Calculated properties

HSE06 run on tetragonal SrZn3Ga intermetallic in I4mm, No. 107, neutral vacancy on the zinc sublattice (VZn) (4-fold site), 25-atom cell, chemical potentials of the pure elements (remark: doubtful: it includes the strain energy of another functional's geometry) finished: defect formation energy = 0.8 eV
rev-vdW-DF2 run on SrPbTeO6 in P312, neutral H interstitial, 27-atom cell, from the pure elements (remark: doubtful: it includes the strain energy of another functional's geometry) finished: defect formation energy = 0.1 eV
PBEsol run on tetragonal Ba2Ti2O5 (barium titanium oxide) in P4/mmm, No. 123, neutral barium on the titanium site (BaTi), 36-atom cell, chemical potentials of the pure elements finished: defect formation energy = 2.2 eV
r2SCAN run on monoclinic MgGaSnN3 (magnesium gallium tin nitride) in Cc, No. 9, neutral vacancy on the tin sublattice (VSn), 36-atom cell, chemical potentials of the pure elements finished: defect formation energy = 7.5 eV
r²SCAN+D3(BJ)+SOC run on trigonal GaAlSeS in P3m1, No. 156, neutral interstitial sulfur (S_i), 36-atom cell, chemical potentials of the pure elements (remark: doubtful: it includes the strain energy of another functional's geometry) finished: defect formation energy = 1.5 eV
r²SCAN+SOC run on tetragonal TiPd6Bi intermetallic in P4/mmm, No. 123, neutral vacancy on the palladium sublattice (VPd) (next to 2 Bi, 8 Pd and 2 Ti), 32-atom cell, chemical potentials of the pure elements (remark: doubtful: it includes the strain energy of another functional's geometry) finished: defect formation energy = 1.4 eV
r2SCAN run on monoclinic Ca6S5 (calcium sulfide) in C2/m, No. 12, neutral vacancy on the sulfur sublattice (VS) (site 2 of 3), 33-atom host supercell, S-rich regime finished: defect formation energy = 5.4 eV
LDA run on tetragonal CaLa2In9 intermetallic in P4/mmm, No. 123, neutral vacancy on the indium sublattice (VIn) (site 3 of 4), 24-atom cell, chemical potentials of the pure elements (remark: doubtful: it includes the strain energy of another functional's geometry) finished: defect formation energy = 1.4 eV
LDA run on tetragonal ordered Sn0.5Ge2.5N4 in I-4, No. 82, neutral tin on the germanium site (SnGe) (site 2 of 2), 28-atom cell, chemical potentials of the pure elements (remark: doubtful: it includes the strain energy of another functional's geometry) finished: defect formation energy = 0.4 eV
r2SCAN run on Heusler LiRhGa2, neutral vacancy on the lithium sublattice (VLi), 64-atom cell, chemical potentials of the pure elements (remark: doubtful) finished: defect formation energy = 0.6 eV
PBEsol run on orthorhombic Cd4ZnS4Te in Imm2, No. 44, neutral vacancy on the sulfur sublattice (VS) (site 3 of 4), 30-atom cell, chemical potentials of the pure elements finished: defect formation energy = 2.9 eV
PBEsol run on cubic Mg2Sc6N (magnesium scandium nitride) in Fm-3m, No. 225, neutral interstitial scandium (Sc_i), 36-atom cell, chemical potentials of the pure elements finished: defect formation energy = 3.2 eV